Computed values

| crystal | symmetry | case | method | calculated energy band gap [eV] | experiment |
|---|---|---|---|---|---|
| Na2NiCoO4 | P2/c | - | HSE06 | 2.2 | - |
| LiCrO2 | R-3m, no. 166 | - | r2SCAN+U | 3.5 | - |
| LuSbO4 | P2_1/c, no. 14 | ISPIN = 1 | r²SCAN | 3.1 | - |
| Mn3MoO6 | R3, no. 146 | - | HSE06 | 1.9 | - |
| ClF3 | Pnma, no. 62 | - | HSE06 | 4.9 | - |
| YGa3O6 | P63/mmc | - | r²SCAN | 2.0 | - |
| InSb | Pa-3, no. 205 | - | r2SCAN+rVV10 | 0.0 | InSb (zincblende, F-43m): band gap = 0.18 eV (298 K) |
| LaNiPdCu | Pmma, no. 51 | - | r2SCAN+rVV10 | 0.0 | - |
| CuSnO3 | Ibca, no. 73 | - | r2SCANh | 2.5 | - |
| CrSi2 | I4/mmm, no. 139 | - | HSE06 | 0.0 | CrSi2 (C40, P6222): band gap = 0.35 eV (single crystal) |
| CaPd5C3 | P2_1/c, no. 14 | - | r²SCAN | 0.0 | - |
| Sr3PtN2S2 | P1, no. 1 | - | r²SCAN | 0.0 | - |